{"formula": "HfCo5", "sg": "Cmmm", "xc": "r2SCAN", "crystallographic density Dx [g/cm^3]": 10.72, "average nearest-neighbor distance [Å]": 2.451, "lattice constant a [Å]": 3.589, "b [Å]": 11.13, "unit-cell parameter c [Å]": 3.669, "mean distance between the cobalt site and the 12 closest atoms [Å]": 2.575}
{"formula": "BaSrCa2Bi2O", "sg": "I4mm", "xc": "HSE06", "crystallographic density Dx [g/cm^3]": 5.784, "average nearest-neighbor distance [Å]": 2.841, "lattice constant a [Å]": 4.894, "unit-cell parameter c [Å]": 17.72, "mean distance between the bismuth site and the 9 closest atoms [Å]": 3.463}
{"formula": "ScCu7O12", "sg": "Im-3", "case": "-1.5% biaxial strain in the (110) plane", "xc": "r2SCAN", "crystallographic density Dx [g/cm^3]": 6.184, "average nearest-neighbor distance [Å]": 1.896, "shortest center-to-vertex distance in the O coordination polyhedron [Å]": 1.846, "longest O–neighbour distance in the first coordination sphere [Å]": 1.942, "ε⊥ (normal to the (110) plane) [%]": 1.541}
{"formula": "Fe4Ga3Ge", "sg": "P4/mmm", "xc": "PBEsol", "crystallographic density Dx [g/cm^3]": 9.061, "average nearest-neighbor distance [Å]": 2.457, "lattice constant a [Å]": 2.848, "unit-cell parameter c [Å]": 11.41, "mean distance between the gallium site and the 8 closest atoms [Å]": 2.479}
{"formula": "V3MnAl2C2", "sg": "P3m1", "xc": "PBEsol", "crystallographic density Dx [g/cm^3]": 5.134, "average nearest-neighbor distance [Å]": 2.153, "lattice constant a [Å]": 2.882, "unit-cell parameter c [Å]": 12.85, "mean distance between the manganese site and the 3 closest atoms [Å]": 1.916}
{"formula": "simple cubic silicon", "xc": "r2SCAN", "crystallographic density Dx [g/cm^3]": 2.884, "average nearest-neighbor distance [Å]": 2.529, "lattice constant a [Å]": 2.529, "mean distance between the silicon site and the 6 closest atoms [Å]": 2.529, "experimental value": "Si (α): density = 2.33 g/cm³ (298 K)"}
{"formula": "Cs2PdMgBr6", "sg": "I4/mmm", "xc": "HSE06", "crystallographic density Dx [g/cm^3]": 4.260, "average nearest-neighbor distance [Å]": 2.728, "lattice constant a [Å]": 7.547, "unit-cell parameter c [Å]": 11.99, "mean distance between the magnesium site and the 2 closest atoms [Å]": 2.461}
{"formula": "HfZrTa2N4", "sg": "R3m", "xc": "r2SCAN", "crystallographic density Dx [g/cm^3]": 12.74, "average nearest-neighbor distance [Å]": 2.219, "lattice constant a [Å]": 3.171, "unit-cell parameter c [Å]": 30.86, "mean distance between the tantalum site and the 6 closest atoms [Å]": 2.207}
{"formula": "LaAu2PdGa2", "sg": "P-3m1", "xc": "PBEsol", "crystallographic density Dx [g/cm^3]": 11.08, "average nearest-neighbor distance [Å]": 2.711, "lattice constant a [Å]": 4.399, "unit-cell parameter c [Å]": 6.961, "mean distance between the palladium site and the 12 closest atoms [Å]": 2.888}
{"formula": "HfTaZr", "sg": "P4/nmm", "xc": "PBEsol", "crystallographic density Dx [g/cm^3]": 12.34, "average nearest-neighbor distance [Å]": 2.910, "lattice constant a [Å]": 3.420, "unit-cell parameter c [Å]": 10.37, "closest interatomic contact involving tantalum [Å]": 2.905}
{"formula": "NbPtPb", "sg": "P-62m", "xc": "r2SCAN", "crystallographic density Dx [g/cm^3]": 14.36, "average nearest-neighbor distance [Å]": 2.862, "lattice constant a [Å]": 7.965, "unit-cell parameter c [Å]": 3.126, "mean distance between the lead site and the 12 closest atoms [Å]": 3.017}
{"formula": "Hf4VS8Te2", "sg": "P3m1", "xc": "rVV10", "crystallographic density Dx [g/cm^3]": 6.003, "average nearest-neighbor distance [Å]": 2.579, "lattice constant a [Å]": 3.671, "unit-cell parameter c [Å]": 30.25, "mean distance between the vanadium site and the 3 closest atoms [Å]": 2.382}
{"formula": "WCo3", "sg": "R-3m", "xc": "r2SCAN", "crystallographic density Dx [g/cm^3]": 13.18, "average nearest-neighbor distance [Å]": 2.480, "lattice constant a [Å]": 5.052, "unit-cell parameter c [Å]": 18.50, "mean distance between the tungsten site and the 12 closest atoms [Å]": 2.532}
{"formula": "diphosphorus triselenide", "sg": "P-3m1", "xc": "r2SCAN+D3(BJ)", "crystallographic density Dx [g/cm^3]": 4.735, "average nearest-neighbor distance [Å]": 2.544, "lattice constant a [Å]": 3.607, "unit-cell parameter c [Å]": 9.300, "mean distance between the phosphorus site and the 6 closest atoms [Å]": 2.588}
{"formula": "Fr2HfH6", "sg": "P-3m1", "xc": "HSE06", "crystallographic density Dx [g/cm^3]": 5.465, "average nearest-neighbor distance [Å]": 2.262, "lattice constant a [Å]": 6.550, "unit-cell parameter c [Å]": 5.157, "mean radius of the first coordination shell around the hydrogen site [Å]": 1.960}
{"formula": "Pb2CdSnS4", "sg": "R-3m", "xc": "r2SCAN", "crystallographic density Dx [g/cm^3]": 6.572, "average nearest-neighbor distance [Å]": 2.871, "lattice constant a [Å]": 4.102, "unit-cell parameter c [Å]": 40.26, "mean distance between the sulfur site and the 6 closest atoms [Å]": 2.904}
{"formula": "BaAg2SnSi", "sg": "I4mm", "xc": "r2SCAN", "crystallographic density Dx [g/cm^3]": 6.847, "average nearest-neighbor distance [Å]": 2.823, "lattice constant a [Å]": 4.700, "unit-cell parameter c [Å]": 10.98, "mean distance between the tin site and the 5 closest atoms [Å]": 2.807}
{"formula": "Cr8Sn", "sg": "I4/mmm", "xc": "PBEsol", "crystallographic density Dx [g/cm^3]": 8.012, "average nearest-neighbor distance [Å]": 2.344, "lattice constant a [Å]": 7.309, "unit-cell parameter c [Å]": 4.149, "mean distance between the chromium site and the 12 closest atoms [Å]": 2.605}
{"formula": "Cs2K2ZrSe4", "sg": "C222", "xc": "HSE06", "crystallographic density Dx [g/cm^3]": 2.725, "average nearest-neighbor distance [Å]": 2.939, "lattice constant a [Å]": 7.627, "b [Å]": 15.17, "unit-cell parameter c [Å]": 7.912, "mean distance between the potassium site and the 4 closest atoms [Å]": 3.231}
{"formula": "Rb3SbSeTe3", "sg": "R3m", "xc": "r2SCAN", "crystallographic density Dx [g/cm^3]": 4.140, "average nearest-neighbor distance [Å]": 2.921, "lattice constant a [Å]": 12.51, "unit-cell parameter c [Å]": 7.457, "mean distance between the antimony site and the 4 closest atoms [Å]": 2.687}
{"formula": "TaSn2S6", "sg": "R-3", "xc": "r2SCAN+rVV10", "crystallographic density Dx [g/cm^3]": 4.969, "average nearest-neighbor distance [Å]": 2.497, "lattice constant a [Å]": 6.344, "unit-cell parameter c [Å]": 17.57, "mean distance between the tantalum site and the 6 closest atoms [Å]": 2.470}
{"formula": "MoCu5", "sg": "P-62m", "xc": "PBEsol", "crystallographic density Dx [g/cm^3]": 9.513, "average nearest-neighbor distance [Å]": 2.550, "lattice constant a [Å]": 4.436, "unit-cell parameter c [Å]": 4.237, "mean distance between the copper site and the 12 closest atoms [Å]": 2.571}
{"formula": "Sr6TaO8", "sg": "Fm-3m", "case": "(001) biaxial strain, ε = -2%", "xc": "r2SCAN", "crystallographic density Dx [g/cm^3]": 5.373, "average nearest-neighbor distance [Å]": 2.280, "shortest center-to-vertex distance in the O coordination polyhedron [Å]": 2.014, "longest O–neighbour distance in the first coordination sphere [Å]": 2.582, "ε⊥ (normal to the (001) plane) [%]": 1.289}
{"formula": "CsTlCu2I4", "sg": "I222", "xc": "r2SCAN", "crystallographic density Dx [g/cm^3]": 4.794, "average nearest-neighbor distance [Å]": 2.734, "lattice constant a [Å]": 8.370, "b [Å]": 8.878, "unit-cell parameter c [Å]": 9.062, "mean radius of the first coordination shell around the iodine site [Å]": 2.432}
{"formula": "Ca2MgHg4Ga3", "sg": "P-4m2", "xc": "r2SCAN", "crystallographic density Dx [g/cm^3]": 8.098, "average nearest-neighbor distance [Å]": 2.800, "lattice constant a [Å]": 4.423, "unit-cell parameter c [Å]": 11.70, "mean radius of the first coordination shell around the mercury site [Å]": 2.732}
{"formula": "Rb2BaCd2Se4", "sg": "C2/m", "xc": "PBEsol", "crystallographic density Dx [g/cm^3]": 4.789, "average nearest-neighbor distance [Å]": 2.889, "lattice constant a [Å]": 17.02, "b [Å]": 4.427, "unit-cell parameter c [Å]": 8.377, "interaxial angle β in the conventional cell [°]": 111.2}
{"formula": "Co2RuAl4", "sg": "R3m", "xc": "r2SCAN", "crystallographic density Dx [g/cm^3]": 5.720, "average nearest-neighbor distance [Å]": 2.506, "lattice constant a [Å]": 2.754, "unit-cell parameter c [Å]": 43.35, "mean distance between the cobalt site and the 12 closest atoms [Å]": 2.625}
{"formula": "BaSmGe2", "sg": "Cmcm", "xc": "PBEsol", "crystallographic density Dx [g/cm^3]": 6.362, "average nearest-neighbor distance [Å]": 2.921, "lattice constant a [Å]": 4.582, "b [Å]": 14.67, "unit-cell parameter c [Å]": 6.726, "mean distance between the samarium site and the 8 closest atoms [Å]": 3.179}
{"formula": "ZnMnF6", "sg": "P312", "xc": "PBEsol", "crystallographic density Dx [g/cm^3]": 4.338, "average nearest-neighbor distance [Å]": 1.845, "lattice constant a [Å]": 4.794, "unit-cell parameter c [Å]": 4.506, "mean distance between the zinc site and the 6 closest atoms [Å]": 2.032}
{"formula": "Re3FePdNi3", "sg": "P4mm", "xc": "PBEsol", "crystallographic density Dx [g/cm^3]": 14.81, "average nearest-neighbor distance [Å]": 2.567, "lattice constant a [Å]": 2.590, "unit-cell parameter c [Å]": 14.99, "mean distance between the rhenium site and the 12 closest atoms [Å]": 2.621}
{"formula": "Cd8Pb", "sg": "I4/mmm", "xc": "r2SCAN", "crystallographic density Dx [g/cm^3]": 8.889, "average nearest-neighbor distance [Å]": 3.079, "mean distance between the cadmium site and the 12 closest atoms [Å]": 3.183}
{"formula": "Ca3Mg6Sb2NAs3", "sg": "P31m", "xc": "HSE06", "crystallographic density Dx [g/cm^3]": 3.433, "average nearest-neighbor distance [Å]": 2.522, "lattice constant a [Å]": 7.481, "unit-cell parameter c [Å]": 7.468, "mean distance between the nitrogen site and the 7 closest atoms [Å]": 2.804}